{"formula": "wurtzite AlN", "sg": "P63mc", "case": "Mo_Al, q = -1, S = 2, approximate C1 symmetry", "xc": "hybrid DFT (HSE06)", "spin population summed over all Al atoms [electrons]": 0.42, "spin population summed over all Mo atoms [electrons]": 2.87, "spin population summed over all N atoms [electrons]": 0.71}
{"formula": "sapphire (Al2O3)", "case": "C_Al-Si_Al pair, -1 charge state, S = 1/2, symmetry close to C1", "xc": "DD-PBE0 on HSE06 geometries", "spin population summed over all Al atoms [electrons]": 0.02, "spin population summed over all C atoms [electrons]": 0.72, "spin population summed over all O atoms [electrons]": 0.26, "spin population summed over all Si atoms [electrons]": 0.01}